According to revTPSS, In$_4$Ni$_4$BiSb$_3$ (P$\bar{4}$3m, cubic) (remark: doubtful: it includes the strain energy of another functional's geometry) has a ΔH$_f$ of -0.12 eV/atom. According to DFT-r2SCAN, ordered AlP$_{0.5}$Sb$_{0.5}$ (Pmc2$_1$, orthorhombic) has a ΔH$_f$ of -0.45 eV/atom. At the DFT-PBEsol level, InAlO$_3$ (Pm$\bar{3}$m, cubic) shows a ΔH$_f$ of -1.91 eV/atom. At the SevenNet-0 (machine-learned potential) level, Sc$_2$CdIn (Fm$\bar{3}$m, cubic) shows a ΔH$_f$ of -0.41 eV/atom. In the lab, Na2Ti2O5 (phase not stated) shows a formation enthalpy of -2539.7 kJ/mol (298 K). At the WC level, sodium dititanate (Na$_2$Ti$_2$O$_5$) (C2/m, monoclinic) (remark: doubtful: it includes the strain energy of another functional's geometry) shows a ΔH$_f$ of -2.68 eV/atom. According to r²SCAN+D3(BJ), AuAlO$_2$ (Pna2$_1$, orthorhombic) (remark: doubtful: it includes the strain energy of another functional's geometry) has a ΔH$_f$ of -1.91 eV/atom. At the DFT-PBEsol level, InGa$_2$AsP$_2$ (I$\bar{4}$m2, tetragonal) shows a ΔH$_f$ of -0.29 eV/atom. According to rev-vdW-DF2, Bi$_2$LuO$_4$F (C2/m, monoclinic) (remark: doubtful: it includes the strain energy of another functional's geometry) has a ΔH$_f$ of -2.31 eV/atom. At the DFT (LDA) level, ordered Mg$_{0.2}$Zn$_{0.8}$S$_{0.2}$Se$_{0.8}$ (I$\bar{4}$m2, tetragonal) (remark: doubtful: it includes the strain energy of another functional's geometry) shows a ΔH$_f$ of -0.79 eV/atom. At the DFT-HSE06 level, Ta$_3$Mn$_3$Ir$_3$Al$_2$Tl (Imm2, orthorhombic) shows a ΔH$_f$ of -0.20 eV/atom. According to LAK, As$_5$AlN$_3$P$_3$ (P3m1, trigonal) (remark: doubtful: it includes the strain energy of another functional's geometry) has a ΔH$_f$ of 0.40 eV/atom. At the AM05 level, Pt$_5$ZnSe (P4/mmm, tetragonal) shows a ΔH$_f$ of -0.16 eV/atom. At the DFT-HSE06 level, Ce$_3$Tl$_3$Se$_2$STe$_3$ (Cm, monoclinic) shows a ΔH$_f$ of -1.65 eV/atom. At the SevenNet-l3i5 (machine-learned potential) level, KCo$_2$P$_2$ (I4/mmm, tetragonal) shows a ΔH$_f$ of -0.64 eV/atom. According to DFT-PBEsol, Cu2Fe2Te3S (C2) (remark: not the ground state) has a ΔH$_f$ of 0.01 eV/atom. According to PET-MAD-S 1.6 (machine-learned potential), TaSi (P2$_1$3, cubic) has a ΔH$_f$ of -0.48 eV/atom.